| crystal | case | theory | remark | distance from the projectile to the nearest atom at 0.8 fs [Å] | distance from the projectile to the nearest atom at 5 fs [Å] | distance from the projectile to the nearest atom at 9.2 fs [Å] | distance from the projectile to the nearest atom at 13.4 fs [Å] | distance from the projectile to the nearest atom at 17.6 fs [Å] | distance from the projectile to the nearest atom at 21.7 fs [Å] |
|---|---|---|---|---|---|---|---|---|---|
| Si(100)-(2×1), with one H on each dimer atom | one impact of a neutral 50 eV Ar atom, incident at 75° from the normal, on a line that passes 1.61 Å from H 1.4 Å above the top and 0.75 Å from H 1.4 Å above the top, slab at 0 K, depths below the host's highest atom, negative above it | r2SCAN molecular dynamics | one trajectory, not a mean | 3.03 | 2.83 | 2.77 | 2.85 | 3.06 | 3.40 |